| Compound | Space group | Method | Remark | Ba3SrO4–Pb3SrO4 mixing energy (Cmmm endmembers as reference) [meV/atom] |
|---|---|---|---|---|
| barium lead strontium oxide Ba2PbSrO4 | #65 | MS0 | doubtful: the cell and its end members may not have kept one structure | -8.205 |
| BaPb2SrO4 | Cmmm | DFT (PBEsol) | doubtful: the cell and its end members may not have kept one structure | -35.00 |